VTaCu6Se8 (P-4m2) was studied in r²SCAN, where its electron density of states mass equals 1.6 m_e, its effective density of conduction states at 300 K equals 5.2e+19 per cm³, its distance to the next conduction band equals 0.03 eV, its hole mass equals 0.80 m_e, its hole density of states mass equals 1.8 m_e and its effective density of valence states at 300 K equals 6e+19 per cm³.
CuGa2AsTe2 (I-4m2) was studied in r²SCAN+rVV10, where its electron density of states mass equals 0.060 m_e, its effective density of conduction states at 300 K equals 3.7e+17 per cm³, its distance to the next conduction band equals 0.63 eV, its hole mass equals 0.36 m_e, its hole density of states mass equals 0.91 m_e and its effective density of valence states at 300 K equals 2.2e+19 per cm³.
Within r²SCAN+rVV10, InYSe3 (P3m1) is found to have an electron density of states mass of 0.20 m_e, an effective density of conduction states at 300 K of 2.2e+18 per cm³, a distance to the next conduction band of 2.46 eV, a hole mass of 1.0 m_e, a hole density of states mass of 1.9 m_e and an effective density of valence states at 300 K of 6.8e+19 per cm³.
InSc3Na4S8 (R-3m) was studied in r²SCAN, where its electron density of states mass equals 0.50 m_e, its effective density of conduction states at 300 K equals 8.9e+18 per cm³, its distance to the next conduction band equals 0.59 eV, its hole mass equals 0.99 m_e, its hole density of states mass equals 2.3 m_e and its effective density of valence states at 300 K equals 8.8e+19 per cm³.
CaSb2O4 (P42/mbc) was studied in r²SCAN, where its electron density of states mass equals 0.92 m_e, its effective density of conduction states at 300 K equals 2.2e+19 per cm³, its distance to the next conduction band equals 0.40 eV, its hole mass equals 1.8 m_e, its hole density of states mass equals 3.1 m_e and its effective density of valence states at 300 K equals 1.4e+20 per cm³.
Sr3IO6 (R-3) was studied in r²SCAN, where its electron density of states mass equals 1.2 m_e, its effective density of conduction states at 300 K equals 3.4e+19 per cm³, its distance to the next conduction band equals 1.48 eV, its hole mass equals 3.1 m_e, its hole density of states mass equals 2.7 m_e and its effective density of valence states at 300 K equals 1.1e+20 per cm³.
CuAg2P4O12 (C2/c) was studied in r²SCAN, where its electron density of states mass equals 16 m_e, its effective density of conduction states at 300 K equals 1.6e+21 per cm³, its distance to the next conduction band of its spin equals 0.00 eV, its distance to the conduction bottom of the other spin equals 2.01 eV, its hole mass equals 5.1 m_e and its hole density of states mass equals 9.8 m_e.
Within r²SCAN+rVV10, PbBa5S6 (C2/m) is found to have an electron density of states mass of 1.1 m_e, an effective density of conduction states at 300 K of 3e+19 per cm³, a distance to the next conduction band of 0.52 eV, a hole mass of 3.1 m_e, a hole density of states mass of 9.0 m_e and an effective density of valence states at 300 K of 6.7e+20 per cm³.
Within r²SCAN, CrAuSe4 (P2/m) is found to have an electron density of states mass of 2.4 m_e, an effective density of conduction states at 300 K of 9.2e+19 per cm³, a distance to the next conduction band of its spin of 0.00 eV, a hole mass of 0.52 m_e, a hole density of states mass of 0.53 m_e and an effective density of valence states at 300 K of 9.6e+18 per cm³.
PuNaRb2O4 (P2/m) was studied in r²SCAN, where its electron density of states mass equals 17 m_e, its effective density of conduction states at 300 K equals 1.7e+21 per cm³, its distance to the next conduction band of its spin equals 0.19 eV, its hole mass equals 7.6 m_e, its hole density of states mass equals 10 m_e and its effective density of valence states at 300 K equals 8e+20 per cm³.
Within r²SCAN+rVV10, Zr2At3Br3 (P-62m) is found to have an electron density of states mass of 2.8 m_e, an effective density of conduction states at 300 K of 1.2e+20 per cm³, a distance to the next conduction band of 0.20 eV, a hole mass of 0.31 m_e, a hole density of states mass of 2.2 m_e and an effective density of valence states at 300 K of 8.1e+19 per cm³.
Na2ICl (R-3m) was studied in r²SCAN+rVV10, where its electron density of states mass equals 0.37 m_e, its effective density of conduction states at 300 K equals 5.7e+18 per cm³, its distance to the next conduction band equals 2.05 eV, its hole mass equals 1.6 m_e, its hole density of states mass equals 4.4 m_e and its effective density of valence states at 300 K equals 2.4e+20 per cm³.
Ba3K2Br8 (Cmmm) was studied in r²SCAN+rVV10, where its electron density of states mass equals 4.6 m_e, its effective density of conduction states at 300 K equals 2.5e+20 per cm³, its distance to the next conduction band equals 0.33 eV, its hole mass equals 1.6 m_e, its hole density of states mass equals 2.4 m_e and its effective density of valence states at 300 K equals 9.6e+19 per cm³.
Within r²SCAN+U, Ni9ZnO10 (P-1) is found to have an electron density of states mass of 0.33 m_e, an effective density of conduction states at 300 K of 4.8e+18 per cm³, a distance to the next conduction band of its spin of 0.41 eV, a hole mass of 2.7 m_e, a hole density of states mass of 7.4 m_e and an effective density of valence states at 300 K of 5.1e+20 per cm³.
Within r²SCAN, wurtz-stannite CdCu2SiSe4 is found to have an electron density of states mass of 0.12 m_e, an effective density of conduction states at 300 K of 1.1e+18 per cm³, a distance to the next conduction band of 0.70 eV, a hole mass of 0.83 m_e, a hole density of states mass of 1.1 m_e and an effective density of valence states at 300 K of 2.7e+19 per cm³.
Cs2PdPoO6 (P-3m1) was studied in r²SCAN, where its electron density of states mass equals 2.5 m_e, its effective density of conduction states at 300 K equals 9.9e+19 per cm³, its distance to the next conduction band equals 0.54 eV, its hole mass equals 5.4 m_e, its hole density of states mass equals 9.6 m_e and its effective density of valence states at 300 K equals 7.4e+20 per cm³.